crystal; symmetry; case; functional; remark; result
amorphous SiO2 with an orthorhombic Hf0.5Zr0.5O2(100) overlayer; -; "O atom (bonded to 2 Si at 1.65 Å with an angle of 113°; 1.6 Å into the amorphous SiO2 from the interface) in a stack"; HSE06 ΔSCF; "atoms' shifts narrowly missed their lab check; one small model of the interface; the alloy is an ordered stand-in; includes this model's interface dipole"; core-level O 1s binding-energy shift (relative to the mean line inside the orthorhombic Hf0.5Zr0.5O2) 1.56 eV
structural model 2 of SiO2 on (001)-oriented Si; -; "O atom (bonded to 2 Si at 1.62 Å with an angle of 171°; 2.2 Å from the defect's centre; 2.0 Å into the amorphous SiO2 from the interface) at an O vacancy (charge 0; 1.4 Å into the amorphous SiO2 from the interface) in a stack"; PBEsol ΔSCF on HSE06 geometries; "atoms' shifts narrowly missed their lab check; one small model of the interface"; "core-level O 1s binding-energy shift (relative to the same atom without the defect) -0.21 eV; initial-state part of the O 1s shift (relative to the same atom without the defect) 0.13 eV; final-state (screening) part of the O 1s shift (relative to the same atom without the defect) -0.34 eV"
bare C54-phase TiSi2(001); -; O atom (bonded to 2 Si and Ti of the surface) of reacted O2 (split into 2 × O (on Si and Ti)), at a coverage of 0.64/nm²; PBEsol ΔSCF on r²SCAN+rVV10 geometries; "not checked against measurements; the thin slab distorts; the surface is metastable, as it has a lower form; other products may be lower"; core-level O 1s binding-energy shift (relative to O bonded to 2 H in gaseous H2O, after adding the adsorbate-free surface's work function) -4.51 eV
HfO2/SiO2/Si(001) stack with La doping in the dielectric; -; "O atom (bonded to 2 Si at 1.65 to 1.66 Å with an angle of 134°; 3.3 Å from the defect's centre; 1.3 Å into the amorphous SiO2 from the Si/SiO2 interface at the channel's upper face) at a Si dangling bond (backed by three Si) (charge +1; 1.0 Å into the Si from the Si/SiO2 interface at the channel's upper face) in a stack"; HSE06 ΔSCF; "atoms' shifts narrowly missed their lab check; one small model of the interface"; core-level O 1s binding-energy shift (relative to the mean line inside the amorphous SiO2 on the channel's upper face without the defect) -0.66 eV
all-amorphous Al2O3-on-In3GaZn2O8 stack; -; "O atom (bonded to 1 Ga at 1.88 Å, 2 Zn at 1.95 to 2.05 Å and 1 In at 2.31 Å; 5.3 Å from the defect's centre; 6.9 Å into the amorphous In3GaZn2O8 from the interface) at an O vacancy with added 2 F (charge 0; 6.6 Å into the amorphous In3GaZn2O8 from the interface) in a stack"; PBEsol ΔSCF on HSE06 geometries; "atoms' shifts narrowly missed their lab check; one small model of the interface; includes a wider rearrangement of the stack"; "core-level O 1s binding-energy shift (relative to the mean line inside the amorphous In3GaZn2O8 without the defect) 1.09 eV; initial-state part of the O 1s shift (relative to the mean line inside the amorphous In3GaZn2O8 without the defect) 0.97 eV; final-state (screening) part of the O 1s shift (relative to the mean line inside the amorphous In3GaZn2O8 without the defect) 0.12 eV"
hydroxylated (-111) surface of monoclinic HfO2 with 2.3 terminal and 2.3 bridging OH groups per nm²; -; O atom (bonded to C and Hf) of intact adsorbed Hf(OMe)4, at a coverage of 0.76/nm²; r²SCAN ΔSCF on r²SCAN+rVV10 geometries; "not checked against measurements; a bond of the surface opens"; "core-level O 1s binding-energy shift (relative to O bonded to C and Hf in gaseous Hf(OMe)4) -0.31 eV; initial-state part of the O 1s shift (relative to O bonded to C and Hf in gaseous Hf(OMe)4) 0.71 eV; final-state (screening) part of the O 1s shift (relative to O bonded to C and Hf in gaseous Hf(OMe)4) -1.02 eV"
amorphous mixed oxide of indium, gallium and zinc in the atomic proportions 4:1:1; -; "O atom (neighbours Ga at 1.90 Å (which has 6 O), Zn at 1.96 Å (5 O), In at 2.02 Å (5 O); 3.18 Å from the defect) at an O vacancy (charge +2; the missing O was bonded to 3 In and 1 Zn; nearest metals In at 2.4 Å, In at 2.6 Å, Zn at 2.6 Å, In at 2.7 Å and In at 3.3 Å)"; LAK ΔSCF on r²SCAN geometries; "not checked against measurements; a learned potential made the glass; without the cell's charged background, about 0.2 eV higher per unit of positive charge"; core-level O 1s binding-energy shift (relative to its element's mean in the defect-free film) -0.27 eV
amorphous indium-gallium oxide (1:2 In:Ga); -; "O atom (neighbours Ga at 1.88 Å (which has 4 O), Ga at 1.89 Å (4 O), In at 2.27 Å (5 O); 2.92 Å from the defect) at an O vacancy holding one H (charge +1; as H on metal; the missing O was bonded to 2 In and 1 Ga; nearest metals Ga at 1.9 Å, In at 2.2 Å, In at 2.4 Å, Ga at 3.0 Å and Ga at 3.4 Å)"; LAK ΔSCF on r²SCAN geometries; "not checked against measurements; a learned potential made the glass; without the cell's charged background, about 0.2 eV higher per unit of positive charge"; core-level O 1s binding-energy shift (relative to its element's mean in the defect-free film) 0.51 eV
amorphous In-Ga-Zn oxide (In:Ga:Zn = 5:1:3); -; O atom (neighbours In at 2.11 Å (which has 5 O), In at 2.15 Å (6 O), In at 2.31 Å (6 O)), defect-free, quenched sample 1; r²SCAN ΔSCF; "not checked against measurements; a learned potential made the glass"; core-level O 1s binding-energy shift (relative to its element's mean in the defect-free film) -0.57 eV
low-density amorphous structure of InGaZnO4 at 5.24 grams per cubic centimetre; -; "O atom (neighbours Ga at 1.84 Å (which has 4 O), Zn at 1.91 Å (4 O), Zn at 1.97 Å (5 O), In at 2.63 Å (4 O); H at 2.05 Å; 2.05 Å from the defect) at an O vacancy holding one H (charge -1; as H on metal; the missing O was bonded to 1 In, 2 Ga and 1 Zn; nearest metals Zn at 1.6 Å, In at 2.0 Å, Ga at 2.3 Å, In at 3.2 Å and Ga at 3.4 Å)"; HSE06 ΔSCF on r²SCAN geometries; "not checked against measurements; a learned potential made the glass; it may ionize in a larger cell; metals trap two of the electrons, and in HSE06 such forms are almost never as stable as charge +1; without the cell's charged background, about 0.2 eV higher per unit of positive charge"; core-level O 1s binding-energy shift (relative to its element's mean in the defect-free film) -0.53 eV
amorphous indium-zinc oxide (2:1 In:Zn); -; "O atom (neighbours Zn at 2.05 Å (which has 4 O), In at 2.10 Å (5 O), In at 2.30 Å (6 O), In at 2.35 Å (6 O); 3.59 Å from the defect) at interstitial H (charge -1; as H on metal; nearest metals Zn at 1.6 Å, Zn at 1.7 Å, In at 3.0 Å, Zn at 3.3 Å and In at 3.4 Å)"; HSE06 ΔSCF on r²SCAN geometries; "not checked against measurements; a learned potential made the glass; usually not the lowest form at this charge; without the cell's charged background, about 0.2 eV higher per unit of positive charge"; core-level O 1s binding-energy shift (relative to its element's mean in the defect-free film) 0.08 eV
amorphous gallium-zinc oxide (1:1 Ga:Zn); -; O atom (neighbours Ga at 1.94 Å (which has 4 O), Zn at 2.05 Å (4 O), Zn at 2.09 Å (5 O), Zn at 2.10 Å (5 O)), defect-free, melt-quenched sample 1; r²SCAN ΔSCF; "not checked against measurements; a learned potential made the glass"; core-level O 1s binding-energy shift (relative to its element's mean in the defect-free film) -0.12 eV
all-amorphous Al2O3-on-InGa3Zn2O8 stack; -; "O atom (bonded to 2 Al at 1.70 to 1.81 Å with an angle of 156°; 4.7 Å from the defect's centre; 3.7 Å into the amorphous Al2O3 from the interface) at an O vacancy (charge 0; 5.2 Å into the amorphous Al2O3 from the interface) in a stack"; PBEsol ΔSCF on HSE06 geometries; "atoms' shifts narrowly missed their lab check; one small model of the interface; includes this model's interface dipole"; "core-level O 1s binding-energy shift (relative to the mean line inside the amorphous InGa3Zn2O8 without the defect) -1.21 eV; initial-state part of the O 1s shift (relative to the mean line inside the amorphous InGa3Zn2O8 without the defect) -1.95 eV; final-state (screening) part of the O 1s shift (relative to the mean line inside the amorphous InGa3Zn2O8 without the defect) 0.74 eV"
α-quartz silica; -; zirconium substituting for silicon (Zr_Si), charge 0, atom: O with 2 Si at 1.62 to 1.63 Å, 3.4 Å from the defect; HSE06 ΔSCF on r²SCAN geometries; such values missed their lab check; core-level O 1s binding-energy shift (relative to the perfect crystal) 0.11 eV
α-Al2O3; R-3c; Ga on Al's site next to interstitial O, charge 0, atom: O with 1 O at 1.46 Å and 2 Al at 1.84 to 1.91 Å, part of the defect; HSE06 ΔSCF on r²SCAN geometries; such values missed their lab check; core-level O 1s binding-energy shift (relative to the perfect crystal) 1.55 eV
hydroxylated wurtzite ZnO(0001), with 5.6 bridging OH per nm²; -; "O atom (in C2H5O; bonded to C, and to Zn of the surface; accepting 2 H bonds from O) of reacted EtOH (split into C2H5O (on Zn) and H (on O)), coverage 0.92 per nm²"; r²SCAN ΔSCF on r²SCAN+rVV10 geometries; "not checked against measurements; the slab has an unscreened polarization field; other products may be lower"; "core-level O 1s binding-energy shift (relative to O bonded to H and C in gaseous EtOH) -4.79 eV; initial-state part of the O 1s shift (relative to O bonded to H and C in gaseous EtOH) -2.20 eV; final-state (screening) part of the O 1s shift (relative to O bonded to H and C in gaseous EtOH) -2.59 eV"